Relaxed structures from a DFT study of the reaction Cu(hfac)(vtms)* → Cu(vtms)* + hfac* on Al-terminated θ-CuAl2(001) precovered with 1.6 CH3CH(CH2)CH3 per nm²

They can include metastable forms and reference structures, such as a clean host or a free molecule. Learned potentials proposed many of the starting structures, and made any amorphous part.

A slab (Al80C12Cu30H27), relaxed in rev-vdW-DF2 with the first 60 atoms held:
149
Lattice="13.5152 0 0 0 13.5152 0 0 0 27.5" pbc="T T F"
Al 2.275 0.068 6
Al 5.474 0.428 6
Al 13.447 2.275 6
Al 3.131 2.635 6
Al 7.681 2.771 6
Al 10.88 3.131 6
Al 5.338 4.978 6
Al 8.537 5.338 6
Al 13.087 5.474 6
Al 2.771 5.834 6
Al 10.744 7.681 6
Al 0.428 8.041 6
Al 4.978 8.177 6
Al 8.177 8.537 6
Al 2.635 10.384 6
Al 5.834 10.744 6
Al 10.384 10.88 6
Al 0.068 11.24 6
Al 8.041 13.087 6
Al 11.24 13.447 6
Cu 0 0 7.218
Cu 9.461 1.352 7.218
Cu 5.406 2.703 7.218
Cu 1.352 4.055 7.218
Cu 10.812 5.406 7.218
Cu 6.758 6.758 7.218
Cu 2.703 8.109 7.218
Cu 12.164 9.461 7.218
Cu 8.109 10.812 7.218
Cu 4.055 12.164 7.218
Al 3.987 0.924 8.435
Al 7.186 1.284 8.435
Al 11.736 1.419 8.435
Al 1.419 1.779 8.435
Al 9.393 3.627 8.435
Al 12.591 3.987 8.435
Al 3.627 4.122 8.435
Al 6.826 4.482 8.435
Al 1.284 6.33 8.435
Al 4.482 6.69 8.435
Al 9.033 6.826 8.435
Al 12.232 7.186 8.435
Al 6.69 9.033 8.435
Al 9.889 9.393 8.435
Al 0.924 9.529 8.435
Al 4.122 9.889 8.435
Al 12.096 11.736 8.435
Al 1.779 12.096 8.435
Al 6.33 12.232 8.435
Al 9.529 12.591 8.435
Cu 0 0 9.653
Cu 9.461 1.352 9.653
Cu 5.406 2.703 9.653
Cu 1.352 4.055 9.653
Cu 10.812 5.406 9.653
Cu 6.758 6.758 9.653
Cu 2.703 8.109 9.653
Cu 12.164 9.461 9.653
Cu 8.109 10.812 9.653
Cu 4.055 12.164 9.653
Al 2.276 0.075 10.816
Al 5.488 0.412 10.793
Al 13.403 2.266 10.784
Al 3.129 2.601 10.792
Al 7.667 2.769 10.833
Al 10.871 3.111 10.811
Al 8.515 5.298 10.773
Al 13.079 5.456 10.842
Al 2.839 5.804 10.778
Al 10.724 7.677 10.808
Al 0.412 8.007 10.803
Al 5.003 8.235 10.778
Al 8.196 8.521 10.801
Al 2.616 10.399 10.801
Al 10.386 10.945 10.798
Al 0.076 11.242 10.815
Al 8.006 13.09 10.768
Al 11.241 0 10.902
Al 5.406 4.942 10.905
Al 5.849 10.806 10.901
Cu 9.453 1.376 12.139
Cu 1.323 4.036 12.115
Cu 10.818 5.38 12.118
Cu 6.763 6.713 12.132
Cu 2.692 8.106 12.107
Cu 12.152 9.458 12.125
Cu 8.079 10.812 12.134
Cu 4.081 12.17 12.149
Cu 13.479 0.013 12.153
Cu 5.444 2.713 12.154
Al 7.108 1.034 13.001
Al 9.172 3.707 12.99
Al 12.492 3.716 12.998
Al 4.447 6.644 13.03
Al 11.97 11.744 13.041
Al 3.973 0.943 13.078
Al 1.468 1.752 13.06
Al 3.599 4.14 13.054
Al 1.251 6.327 13.063
Al 9.036 6.801 13.09
Al 12.268 7.16 13.084
Al 6.636 8.997 13.051
Al 9.852 9.316 13.056
Al 0.935 9.581 13.067
Al 4.148 9.854 13.056
Al 1.77 12.071 13.085
Al 9.459 12.602 13.084
Al 11.624 1.179 13.554
Al 6.642 4.552 13.567
Al 6.253 12.011 13.552
H 0.389 2.164 15.479
H 7.848 2.346 15.477
C 6.205 4.7 15.55
H 4.253 10.687 15.543
C 6.228 11.58 15.529
C 11.389 0.945 15.551
H 6.896 10.707 15.649
H 3.968 13.184 15.554
H 10.296 0.854 15.703
H 5.193 4.268 15.669
H 9.065 4.617 15.731
H 6.094 5.782 15.756
H 11.822 13.492 15.866
H 11.631 3.044 16.019
H 6.739 12.421 16.038
C 4.884 11.312 16.22
H 6.314 2.063 16.344
C 11.942 2.066 16.444
C 7.294 2.564 16.41
C 13.47 2.04 16.489
C 4.119 12.609 16.484
C 7.137 4.075 16.605
C 8.499 4.77 16.668
H 8.387 5.856 16.814
H 0.315 1.075 16.885
H 3.127 12.416 16.92
H 0.361 2.845 17.12
H 7.857 2.105 17.238
H 4.681 13.251 17.183
H 5.552 9.548 17.319
H 9.114 4.376 17.492
C 5.06 10.513 17.516
H 6.655 4.223 17.592
H 10.272 2.02 17.852
C 11.371 1.978 17.865
H 4.091 10.312 18.001
H 5.689 11.072 18.228
H 11.665 1.028 18.339
H 11.738 2.802 18.499
